crystal	space group	method	result	experiment
NiCu₆	#166	r2SCAN	D_calc 9.24 g/cc; ΔE vs. competing phases 50 meV atom⁻¹; atomisation energy per atom 3.95 eV atom⁻¹; electronic density of states at the Fermi level N(EF) 0.36 per eV per atom	-
Li₃GdP₂	#164	r2SCAN	D_calc 4.05 g/cc; ΔE vs. competing phases -8 meV atom⁻¹; atomisation energy per atom 3.72 eV atom⁻¹	-
KAgTe	#129	r2SCAN	D_calc 4.97 g/cc; ΔE vs. competing phases 26 meV atom⁻¹; atomisation energy per atom 2.74 eV atom⁻¹	-
VCrGeC	#164	PBEsol	D_calc 6.96 g/cc; ΔE vs. competing phases 7 meV atom⁻¹; electronic density of states at the Fermi level N(EF) 0.79 per eV per atom	-
AgZn₃InS₅	#20	r²SCAN+rVV10	D_calc 4.55 g/cc; ΔE vs. competing phases 18 meV atom⁻¹; atomisation energy per atom 3.41 eV atom⁻¹	-
HfMoNi₆	#25	r2SCAN	D_calc 10.77 g/cc; ΔE vs. competing phases 34 meV atom⁻¹; atomisation energy per atom 5.23 eV atom⁻¹; electronic density of states at the Fermi level N(EF) 0.80 per eV per atom	-
CuZr₇O₁₆	#1	r2SCAN	D_calc 5.84 g/cc; ΔE vs. competing phases 108 meV atom⁻¹; atomisation energy per atom 6.95 eV atom⁻¹	-
YCuSe2	P21/c	r2SCAN	D_calc 6.09 g/cc; ΔE vs. competing phases 15 meV atom⁻¹; atomisation energy per atom 4.69 eV atom⁻¹	YCuSe2 (trigonal, P-3): density 5.57 g/cm³ (X-ray)